Crystal  Symmetry  Method  Formation energy from the elements [eV per atom]  experiment
TaNb2AuC2S  R3m  r²SCAN  -0.65  -
cubic Sc2V2O7  Fd-3m  HSE06  -3.06  -
Na6O(SO4)2  Fm-3m  PBEsol  -1.78  -
triclinic Sr4TaN4  P-1  r²SCAN  -1.14  -
Ni4Zn6Si2H  Fd-3m  r²SCAN  -0.22  -
monoclinic Y2W3O12 (yttrium tungstate)  C2/c  HSE06  -2.68  Y2W3O12 (Pbcn): formation enthalpy = -4740 kJ/mol
triclinic Ag8Mn7ThF48  P-1  r2SCAN+U  -2.21  -
YbB4  P4/mbm  r²SCAN  -0.58  -
MoGaAl  Cmcm  HSE06  -0.29  -
orthorhombic Cu2NiGe  Pmmn  r2SCAN+rVV10  -0.08  -
tetragonal HfZr2Pd2  P4/nmm  r²SCAN  -0.54  -
monoclinic TlBi11In20O48  C2  r2SCANh  -1.50  -
monoclinic AlPa2TaN6  P2_1/c  r²SCAN  -1.61  -
monoclinic PdSc32Se32S15  Cm  r2SCANh  -2.05  -
Ni6SnSb  Pmm2  r²SCAN  -0.11  -
Hg4Zr11N10  C2/m  r²SCAN  -1.56  -
orthorhombic LiCuO2  Pnma  r²SCAN  -1.24  -
trigonal Zr2TeS3  P-3m1  r2SCAN+rVV10  -1.59  -
Nd2WO6  I41/acd  r²SCAN  -3.20  Nd2WO6 (C2/c): formation enthalpy = -2831 kJ/mol
orthorhombic Hg11Te12  Pmm2  r2SCAN+rVV10  -0.10  -
tetragonal Ba2ZnO2Te  P4/mbm  r²SCAN  -2.17  -
orthorhombic MgRuRhIrGeSi  Pnma  r²SCAN  -0.52  -
HgBe4Te5  I-4  r²SCAN  -0.39  -
monoclinic B6N5  C2/m  r²SCAN  -1.14  -
rhombohedral Ca33Mn4SnO38  R3  r2SCAN+U  -3.08  -
cubic Ag3NbTe4  P-43m  r2SCAN+rVV10  -0.25  -
orthorhombic NdOsB4  Pbam  r²SCAN  -0.52  -
chalcopyrite magnesium germanium phosphide  -  HSE06+D3  -0.37  -
MnP-type IrSi  Pnma  r²SCAN  -0.73  formation enthalpy = -134 kJ/mol (298 K)
tetragonal TiO2 (titanium dioxide)  I4/mmm  HSE06  -3.18  TiO2 (phase not stated): formation enthalpy = -3.262 eV/atom (298 K)
monoclinic AgBiNiTeO6  Pc  r2SCANh  -1.05  -
GaRhV2O8  C2/m  r2SCAN+U  -2.03  -